Within a collision-limit estimate on PBE0-D3(BJ), the gas-phase reaction AgCl(SMe2) → AgCl + Me2S (remark: not checked against measurements) is found to have a log10 of an upper bound on the high-pressure rate constant in s⁻¹ (200 °C) of 2.7, a log10 of an upper bound on the high-pressure rate constant in s⁻¹ (300 °C) of 5.3 and a log10 of an upper bound on the high-pressure rate constant in s⁻¹ (400 °C) of 7.0.
Within a collision-limit estimate on ωB97M-V//PBE0-D3(BJ), the gas-phase reaction Co(CO)2(NO)(PEt3) → Co(CO)2(NO) + PEt3 (remark: not checked against measurements; the functionals disagree widely; spin-contaminated) is found to have a log10 of an upper bound on the high-pressure rate constant in s⁻¹ (200 °C) of 2.0, a log10 of an upper bound on the high-pressure rate constant in s⁻¹ (300 °C) of 5.2 and a log10 of an upper bound on the high-pressure rate constant in s⁻¹ (400 °C) of 7.4.
Within a collision-limit estimate on r²SCAN-D4//PBE0-D3(BJ), the gas-phase reaction Mo(O)Et4 → Mo(O)Et3 + Et (remark: not checked against measurements) is found to have a log10 of an upper bound on the high-pressure rate constant in s⁻¹ (200 °C) of 7.4, a log10 of an upper bound on the high-pressure rate constant in s⁻¹ (300 °C) of 9.8 and a log10 of an upper bound on the high-pressure rate constant in s⁻¹ (400 °C) of 11.4.
the gas-phase reaction Se(OtBu)2 → Se(OtBu) + OtBu was studied in a collision-limit estimate on PBE0-D3(BJ) (remark: not checked against measurements), where its log10 of an upper bound on the high-pressure rate constant in s⁻¹ (200 °C) equals -5.4, its log10 of an upper bound on the high-pressure rate constant in s⁻¹ (300 °C) equals -0.8 and its log10 of an upper bound on the high-pressure rate constant in s⁻¹ (400 °C) equals 2.3.
the gas-phase reaction ZrCl4(NHMe2) → ZrCl4 + HNMe2 was studied in a collision-limit estimate on ωB97M-V//PBE0-D3(BJ) (remark: not checked against measurements), where its log10 of an upper bound on the high-pressure rate constant in s⁻¹ (200 °C) equals 6.4, its log10 of an upper bound on the high-pressure rate constant in s⁻¹ (300 °C) equals 8.4 and its log10 of an upper bound on the high-pressure rate constant in s⁻¹ (400 °C) equals 9.8.
the gas-phase reaction YCp2(NH2) → YCp2 + NH2 was studied in a collision-limit estimate on ωB97M-V//PBE0-D3(BJ) (remark: not checked against measurements), where its log10 of an upper bound on the high-pressure rate constant in s⁻¹ (200 °C) equals -28.6, its log10 of an upper bound on the high-pressure rate constant in s⁻¹ (300 °C) equals -20.4 and its log10 of an upper bound on the high-pressure rate constant in s⁻¹ (400 °C) equals -14.6.
the gas-phase reaction Cr(vtms)(CO)5 → Cr(CO)5 + SiMe3(vinyl) (vtms: vinyltrimethylsilane) was studied in a collision-limit estimate on ωB97M(2)//PBE0-D3(BJ) (remark: not checked against measurements), where its log10 of an upper bound on the high-pressure rate constant in s⁻¹ (200 °C) equals 4.1, its log10 of an upper bound on the high-pressure rate constant in s⁻¹ (300 °C) equals 6.9 and its log10 of an upper bound on the high-pressure rate constant in s⁻¹ (400 °C) equals 8.8.
Within a collision-limit estimate on PBE0-D3(BJ), the gas-phase reaction TaMeF4 → TaMeF3 + F (remark: not checked against measurements) is found to have a log10 of an upper bound on the high-pressure rate constant in s⁻¹ (200 °C) of -45.8, a log10 of an upper bound on the high-pressure rate constant in s⁻¹ (300 °C) of -34.7 and a log10 of an upper bound on the high-pressure rate constant in s⁻¹ (400 °C) of -26.9.
Within a collision-limit estimate on PBE0-D3(BJ), the gas-phase reaction TeBr → Te + Br (remark: not checked against measurements; spin-orbit coupling is treated only roughly) is found to have a log10 of an upper bound on the high-pressure rate constant in s⁻¹ (200 °C) of -10.7, a log10 of an upper bound on the high-pressure rate constant in s⁻¹ (300 °C) of -6.3 and a log10 of an upper bound on the high-pressure rate constant in s⁻¹ (400 °C) of -3.2.
Within a collision-limit estimate on ωB97M(2)//PBE0-D3(BJ), the gas-phase reaction AuMe(N2) → AuMe + N2 (remark: not checked against measurements) is found to have a log10 of an upper bound on the high-pressure rate constant in s⁻¹ (200 °C) of 10.3, a log10 of an upper bound on the high-pressure rate constant in s⁻¹ (300 °C) of 11.4 and a log10 of an upper bound on the high-pressure rate constant in s⁻¹ (400 °C) of 12.2.
Within a collision-limit estimate on ωB97M(2)//PBE0-D3(BJ), the gas-phase reaction Fe(CO)4(PEt3) → Fe(CO)3(PEt3) + CO (remark: not checked against measurements; the functionals disagree widely; far from the other functionals; a ground state's spin is unsure) is found to have a log10 of an upper bound on the high-pressure rate constant in s⁻¹ (200 °C) of -12.6, a log10 of an upper bound on the high-pressure rate constant in s⁻¹ (300 °C) of -6.9 and a log10 of an upper bound on the high-pressure rate constant in s⁻¹ (400 °C) of -2.9.
the gas-phase reaction TiCl3(NEt2) → TiCl3 + NEt2 was studied in a collision-limit estimate on CCSD(T)//PBE0-D3(BJ) (remark: not checked against measurements), where its log10 of an upper bound on the high-pressure rate constant in s⁻¹ (200 °C) equals -16.4, its log10 of an upper bound on the high-pressure rate constant in s⁻¹ (300 °C) equals -10.2 and its log10 of an upper bound on the high-pressure rate constant in s⁻¹ (400 °C) equals -5.8.